Calculated properties

HSE06 on r²SCAN+rVV10 geometries run on layered hexagonal ZnO, held flat, with Sc substituted on 8.33% of cation sites and 4.17% of cation sites left vacant for charge compensation, 0 GPa, Zn42Sc4O48 quasirandom supercell, single configuration (remark: not checked against measurements) finished: valence band offset relative to the wurtzite phase (anion-aligned) = -0.06 eV, E_CBM − E_CBM(wurtzite), aligned at the anions = 0.03 eV
LDA on r²SCAN+rVV10 geometries run on unsupported 6-cation-layer Hf0.5Zr0.5O2 (101) slab cleaved from the tetragonal P42/nmc phase, hkl for a, b, c = 3.6, 3.6, 5.2 Å, Hf and Zr on alternating planes, no adsorbates, 1 Zn_Hf and 1 V_O in each 45 Å² surface cell, dopants in cation layer 1 (remark: not checked against measurements; the doped film is only metastable) finished: Zn substitution energy, wurtzite ZnO in, monoclinic HfO2 out = 0.606 eV per Zn, change in E_vac(dopant side) − E_vac(far side) due to doping = -0.08 eV
r²SCAN+rVV10 run on WCl5 on θ-TaN(0001), clean Ta-terminated slab, not dissociated, surface concentration 1.12E14 cm-2 (remark: partly dissociated, with a bond stretched by over 18%; the surface is metastable, as it has a lower form; at best metastable, as a reacted form is lower in r2SCAN+rVV10) finished: net atoms-in-molecules (Bader) charge on the adsorbate = -2.17 e, work function change upon adsorption = 0.37 eV, adsorbate spin magnetic moment from Hirshfeld partitioning (absolute value) = 0.84 μ_B
r²SCAN run on ruthenium monosilicide (RuSi) (Pm-3m, No. 221), under equibiaxial tensile strain in the (100) plane, relaxed along the normal finished: out-of-plane strain at 0.8% biaxial strain = -0.4 %, out-of-plane strain at 2% biaxial strain = -1.0 %, out-of-plane strain at 4% biaxial strain = -1.8 %, out-of-plane strain at 6% biaxial strain = -2.5 %
rev-vdW-DF2//r²SCAN+rVV10 run on adsorbed SiH2I2 on clean AlN(10-10), not dissociated, surface concentration 1.08E14 cm-2 (remark: not checked against measurements; at best metastable, as a reacted form is lower in r2SCAN+rVV10) finished: binding energy to the surface (negative if bound) = -2.99 eV
B3LYP-D4/C-PCM run on third transition state in the aqueous cleavage of the Si-Si bond of Si(OH)3-SiH2SiH3 (a cluster model of silicon) by HF, 3 further explicit waters, etchant at 1 mol/L, associative path; at this point: 2 H transfers finished: Si–Si_LG distance (LG: leaving group) = 3.966 angstrom, magnitude of the unstable-mode frequency = 462 cm⁻¹
optB88-vdW on rev-vdW-DF2 geometries run on bare rutile SnO2(110), ordered monolayer of the phosphonic acid C11H25O4P (R-PO(OH)2 → RPO3H* + H*, R = 11-hydroxyundecyl, H* on a surface anion), 3.11 molecules per nm², 2 per cell (remark: not checked against measurements; sensitive to the slab's thickness; a proton has passed between the heads, so the equation gives their average form) finished: ΔE_rxn per molecule (vs uncoated surface + gas, negative if favourable) = -4.70 eV
r²SCAN run on a-InGaZnO4 obtained at a quenching rate of 3 K ps⁻¹, Zn atom (neighbours O at 2.00, 2.00, 2.19 and 2.28 Å; H at 1.59 Å; nearest metal Zn at 2.96 Å; 1.59 Å from the defect) at interstitial H (charge -1; as H on metal; nearest metals Zn at 1.6 Å, Ga at 1.7 Å, Zn at 3.0 Å, Ga at 3.2 Å and In at 3.3 Å) (remark: not checked against measurements; a learned potential made the glass; usually not the lowest form at this charge; without the cell's charged background, about 0.2 eV higher per unit of positive charge; with the core hole its sign may differ) finished: initial-state Zn 1s core-level binding energy shift relative to the Zn average in the defect-free film = 0.60 eV, initial-state Zn 1s core-level shift (CLS) from the same atom's binding energy in the pristine structure = 0.23 eV
harmonic transition-state theory on r²SCAN+rVV10//rev-vdW-DF2 run on reaction HCOOH* → COOH* + H* on Ru(10-15) precovered with 2.2 TMM per nm², 1.35 nm² cell, tmm: trimethylenemethane (remark: the same calculation in rev-vdW-DF2 missed its lab check on clean surfaces' barriers; the layer rearranges into a lower form than its reference; the layer has a lower arrangement that the search missed; the barrier may be too high, as the path starts above the reactants' lowest state; counts from the reactant's rearranged layer; the top may be too high, as its layer is in a higher form than the reactant's; the search may have missed a lower arrangement of the layer) finished: log₁₀(k_−1/s⁻¹), reverse step, per site with θ = 1 for each reacting adsorbate, T = 300 °C = 2.9
r²SCAN+rVV10 run on one Cl atom on free-standing graphene with a 21.8° tilt boundary of pentagons and heptagons (remark: r2SCAN+rVV10 missed the one such barrier measured; bonds of the sheet break open; a lower site may be missing; the atom probably desorbs more easily than it passes) finished: sheet-crossing barrier E_b referenced to the landing site = 8.60 eV
r²SCAN run on O vacancy near the interface of HfO2/SiO2 on Si(001) (model 2), 0.3 Å into amorphous HfO2 from interface 3 (the second SiO2/HfO2 interface), site bonded to 3 Hf (remark: one site in one model; shallow levels aren't counted; the defect moves or rebonds away from this site; a lower structure may be missing) finished: Fermi-level-independent charge state within the band gap of Si = 2 e
RPBE on r²SCAN geometries run on tungsten disilicide (WSi2) (I4/mmm, No. 139), migration of the iron interstitial finished: local magnetic moment on Fe in the transition state = 0 μ_B